r2SCAN+rVV10 gives Si2Cl6 adsorbed on amorphous Si3N4 with 4.3 NH2 and 4.3 NH per nm² (1.16 nm² cell) (remark: includes a surface proton's move; one patch of a glass that a learned potential made; the slab has a lower form) a change in the cell's dipole moment on adsorption (positive if its positive end points outward) of -1.08 e Å, a zero-point correction to the adsorption energy of 0.08 eV and a harmonic entropy of adsorption (250 °C, 1 bar) of -215 J/(mol K).
r2SCAN+rVV10 gives bis(2,4-dimethylpentadienyl)ruthenium adsorbed on bare Ru(0001) (1.01 nm² cell) (remark: crowded by its periodic images; the adsorbed molecule has a nearly broken bond) a change in the cell's dipole moment on adsorption (positive if its positive end points outward) of 1.09 e Å, a change in work function on adsorption of -2.00 eV, a zero-point correction to the adsorption energy of -0.29 eV and a harmonic entropy of adsorption (250 °C, 1 bar) of -225 J/(mol K).
r2SCAN+rVV10 gives (dimethylamino)trimethylsilane adsorbed on (101) face of α-cristobalite (SiO2) bearing 4.9 silicon–hydrogen bonds per square nanometer (1.63 nm² cell) a change in the cell's dipole moment on adsorption (positive if its positive end points outward) of 0.03 e Å, a zero-point correction to the adsorption energy of 0.02 eV and a harmonic entropy of adsorption (250 °C, 1 bar) of -170 J/(mol K).
r2SCAN+rVV10 predicts that HfCl4 adsorbed on native copper oxide modeled as Cu2O(100) with 5.6 bridging OH nm⁻² (1.43 nm² cell) has a change in the cell's dipole moment on adsorption (positive if its positive end points outward) of -0.81 e Å, a zero-point correction to the adsorption energy of 0.02 eV and a harmonic entropy of adsorption (250 °C, 1 bar) of -177 J/(mol K).
r2SCAN+rVV10 gives H2O adsorbed on a full inhibitor layer of trimethoxy(propyl)silane (bound by Si(nPr)(OMe)3 + H* → SiC5H13O2* + CH4O; 2.5 per nm²) on amorphous HfO2 surface with an OH density of 6.7 nm⁻² (1.19 nm² cell) (remark: one patch of a glass that a learned potential made) a change in the cell's dipole moment on adsorption (positive if its positive end points outward) of 0.21 e Å, a zero-point correction to the adsorption energy of 0.11 eV and a harmonic entropy of adsorption (250 °C, 1 bar) of -144 J/(mol K).
r2SCAN+rVV10 gives tetrakis(ethylmethylamido)hafnium adsorbed on bare Cu(100) (1.01 nm² cell) (remark: crowded by its periodic images) a change in the cell's dipole moment on adsorption (positive if its positive end points outward) of 0.80 e Å, a change in work function on adsorption of -1.47 eV, a zero-point correction to the adsorption energy of 0.04 eV and a harmonic entropy of adsorption (250 °C, 1 bar) of -285 J/(mol K).
r2SCAN+rVV10 gives diethyl sulfide adsorbed on clean (110) facet of Mo (1.12 nm² cell) a change in the cell's dipole moment on adsorption (positive if its positive end points outward) of 0.70 e Å, a change in work function on adsorption of -1.16 eV, a zero-point correction to the adsorption energy of 0.00 eV and a harmonic entropy of adsorption (250 °C, 1 bar) of -173 J/(mol K).
r2SCAN+rVV10 gives 3-hexyne adsorbed on clean (0001) facet of Co (0.84 nm² cell) a change in the cell's dipole moment on adsorption (positive if its positive end points outward) of 0.49 e Å, a change in work function on adsorption of -1.06 eV, a zero-point correction to the adsorption energy of -0.01 eV and a harmonic entropy of adsorption (250 °C, 1 bar) of -204 J/(mol K).